DFT results

Compound & Space group & Theory & Bulk modulus by the RPA [GPa] \\
\hline
YCo2Si2 & I4/mmm & the RPA on the bulk modulus (on r2SCAN's orbitals) & 152 \\
LaGaSe2 & Pm, No. 6 & the RPA on the bulk modulus (on r2SCAN's orbitals) & 69 \\